Formula & Symmetry & Method & Lattice parameter a [Å] & c-axis lattice parameter [Å] & Density [g/cm3] & ⟨d$_{NN}$⟩ [Å] & Shortest Ga–X distance (X in the first shell) [Å] & Distance from gallium to the furthest atom in its first coordination sphere [Å] \\
\hline
InGaCu$_{2}$Se$_{4}$ & #82 & DFT (PBEsol) & 5.662 & 11.36 & 5.724 & 2.420 & 2.444 & 2.444 \\